Calculations on perovskite lanthanum vanadite [Pnma] (gap: own, wavelength: 589, thickness: 500) with r2SCAN+U with independent particles and r2SCAN+U's gap, where absorption reaches 1 per μm (remark: by direct transitions alone, 0.08 eV above the indirect gap) yield a photon energy at which the absorption coefficient reaches 1 μm⁻¹ of 1.25 eV. With r2SCAN with independent particles and HSE06's gap, where absorption reaches 1 per μm, we obtain for Rb5GeO3(NH)(NH2) [P-1] (gap: HSE06, wavelength: 589, thickness: 500) (remark: 0.52 eV above the gap) a photon energy at which the absorption coefficient reaches 1 μm⁻¹ of 3.51 eV.